When H bound to the Rh vacancy in cubic rhodium aluminide (Pm-3m) is calculated with r²SCAN+rVV10 on rescaled r²SCAN geometries (remark: not checked against measurements), the log₁₀ c_v for 50% H trapping at 100 °C (c_v in vacancies per host atom) is -12.2, the log₁₀ c_v for 50% H trapping at 400 °C (c_v in vacancies per host atom) is -6.8 and the log₁₀ c_v for 50% H trapping at 800 °C (c_v in vacancies per host atom) is -4.3.
When a N-on-Si antisite defect (NSi) in beta-trisilicon tetranitride (charge -2, spin 1/2, about C1 symmetry, nucleus: Si with 4 N at 1.72 to 1.77 Å, 2.8 Å from the atom with the most spin) is calculated with r²SCAN on HSE06 geometries (remark: the isotropic part lacks core polarization), the isotropic hyperfine interaction with the ²⁹Si nucleus is -8.58 MHz and the anisotropic ²⁹Si hyperfine constant b (A∥ = a + 2b) is -2.62 MHz.
When the reaction C6H6N* + NH3 → aniline + NH2* at a full inhibitor layer of aniline (bound by aniline → C6H6N* + ½ H2; 1.9 per nm²) on pristine Ru(0001) (1.57 nm² cell, gas at 10 Pa) is calculated with transition-state theory on optB88-vdW//r²SCAN+rVV10 (remark: r2SCAN+rVV10 missed its lab check on layers' densities and losses; the loss may only thin the layer), the log10 of net reaction events per site per second at 150 °C, disregarding competing reactions is -12.7, the log10 of net reaction events per site per second at 250 °C, disregarding competing reactions is -8.9, the log10 of net reaction events per site per second at 350 °C, disregarding competing reactions is -6.4 and the log10 of net reaction events per site per second at 450 °C, disregarding competing reactions is -4.5.
We ran scalar-relativistic Hartree-Fock on an isolated pair of neutral F and Se atoms (lowest electronic state found, spin-unrestricted) (remark: unlike r2SCAN's) and found that its net number of unpaired electrons at 0.25 Å is 3 and its net number of unpaired electrons at 0.3 Å is 3.
When Pca2₁ HfO₂ with 3.12% Sr on cation sites, compensated by vacancies on 1.56% of O sites ((111) film at -1% biaxial strain, one quasi-random Hf31SrO63 cell, uniform polarization reversal with oxygen crossing the cation planes, through Pbcm) is calculated with LDA (remark: not checked against measurements), the energy barrier to polarisation reversal, ΔE_b is 152.5 meV per formula unit, the end-point energy difference of the switching path (final minus initial) at fixed dopant arrangement is -0.7 meV per formula unit and the switched charge density along c divided by two (P_s) is 64.4 μC/cm².
We ran r²SCAN with HSE06 band edges on interstitial Si in α-AlF3 (R-3c) (remark: a lower state may be missing; an unsure finite-size correction; the host's gap may be too narrow) and found that its transition level ε(+2/0) measured from the VBM is 6.34 eV and its transition level ε(+2/0) measured down from the CBM is 4.18 eV.
We ran ωB97M-V//r²SCAN+rVV10 on the ligand transfer F* + TiCl4 → Cl* + TiFCl3, which hands Cl to a top La atom (originally bonded to 9 F) on (0001) LaF₃ surface (1.33 nm² cell) (remark: not checked against measurements) and found that its adsorption energy before reaction (negative if bound) is -1.33 eV.
When AlMe3 adsorbed on fluorinated rutile GeO2(110), with 5.6 terminal F and 5.6 bridging F per nm² (coverage 0.93 per nm², reacted: split into AlCH3 (on F and O) and C2H6 (unbound), 2 Al-C bonds opened and 1 C-C bond formed) is calculated with rev-vdW-DF2//r²SCAN+rVV10 (remark: not checked against measurements; electrons probably enter the slab's conduction band, so it's sensitive to the cell and method; depends on the slab's thickness), the reactive adsorption energy (against half a free Al2Me6 molecule) is -2.58 eV.
When Ti(CH3CH(CH3)O)N adsorbed on N/Ti-terminated TiN(100) is calculated with rev-vdW-DF2, the total net Bader charge summed over the adsorbate atoms is -0.54 e, the work-function difference between the surface with and without the adsorbate, one adsorbate per 1.07 nm² is 0.28 eV and the highest-frequency harmonic mode of the adsorbate is 3013 cm⁻¹.
We ran transition-state theory on rev-vdW-DF2//r²SCAN+rVV10 on the reaction [C6H5N]H* + Hf(NMe2)4 → [C6H5N]Hf(NMe2)3* + HNMe2 (Hf(NMe2)4 = tetrakis(dimethylamido)hafnium) at a full inhibitor layer of aniline (bound by aniline + OH* → C6H6N* + H2O; 3.9 per nm²) on amorphous Ta₂O₅ with 4.7 OH/nm² (1.27 nm² cell, gas at 10 Pa) (remark: not checked against measurements; from a constrained structure, not a true saddle; one patch of a glass that a learned potential made; the slab has a lower form; with estimated vibrations) and found that its activation energy of the reaction from the adsorbed state, from the local Arrhenius slope at 250 °C is 1.80 eV, its base-10 logarithm of the unimolecular rate constant from the adsorbed state in s⁻¹ at 250 °C is -8.8 and its decadic logarithm of the reaction probability per incident molecule at 250 °C is -22.7.
When an O atom (bonded to 1 In, 2 Ga and 1 Zn; 3.28 Å from the defect) at interstitial H (charge +1; as a hydroxyl; nearest metals Ga at 2.4 Å, In at 2.5 Å, In at 2.7 Å, In at 2.9 Å and In at 3.0 Å) in amorphous form of InGaZnO₄ is calculated with HSE06 on r²SCAN geometries (remark: such values missed their lab check; a learned potential made the glass; the sign means little, as η is near 1), the C_Q (e²qQ/h) of ¹⁷O is -2.37 MHz.
We ran harmonic transition-state theory on RPBE//rev-vdW-DF2 on the reaction CH3CC* → CH2CC* + H* on Mo(111) and found that its log10 k_f(200 °C) in s⁻¹ is 8.8, its log10 k_f(300 °C) in s⁻¹ is 9.5, its log10 k_f(400 °C) in s⁻¹ is 10.0 and its lg(k_rev/s⁻¹) at 300 °C, site-normalised, unit coverages is 5.4.
We ran HSE06 ΔSCF on r²SCAN+rVV10 geometries on an F atom (bonded to In of the surface) of reacted XeF2 (split into Xe (with no bond to the surface), F (on P) and F (on In)) on bare, unpassivated (110) InP (coverage 0.68 per nm²) (remark: its lab check passed, but had no case like this; other products may be lower) and found that its F 1s XPS binding energy referred to the vacuum level of the surface before adsorption and calibrated to a single measured peak is 687.35 eV.
When a Zn atom (neighbours O at 1.89 and 1.90 Å; nearest metal Zn at 2.63 Å; 1.75 Å from the defect) with the most spin in its sphere at an O vacancy holding one H (charge 0; as H on metal; the missing O was bonded to 1 Ga and 3 Zn; nearest metals Zn at 1.6 Å, Zn at 1.7 Å, Zn at 1.8 Å, Zn at 3.5 Å and Zn at 3.5 Å) in a-InGaZnO (In:Ga:Zn = 1:3:6) is calculated with HSE06 on r²SCAN geometries (remark: a learned potential made the glass; this form is never the stable one in HSE06), the s-projected atomic spin population (PAW sphere) is 0.107 electrons, the atomic p spin population (PAW sphere) is 0.073 electrons and the d spin density integrated over the atom's PAW sphere is 0.005 electrons.
We ran HISS on O vacancy in the vicinity of the a-In₃GaZn₂O₈/a-Al₂O₃ interface (5.2 Å into the amorphous In3GaZn2O8 from interface 2, at a site bonded to 2 In + 2 Zn) (remark: one site in one model; a metastable level in HSE06; the glass itself may hold the carrier; the same calculation in HSE06 missed its lab check) and found that its (+1/0) charge transition level above the a-In₃GaZn₂O₈ VBM is 2.41 eV.
When the Σ51 (117)[1-10] symmetric tilt grain boundary in diamond-cubic Si is calculated with HSE06 (remark: from thin grains and few k-points, so it can be tenths of an eV off; may depend on the cell's size), the calculated E_g is 1.43 eV, the highest occupied level relative to the bulk VBM is -0.20 eV and the lowest unoccupied level measured from the bulk CBM is 0.10 eV.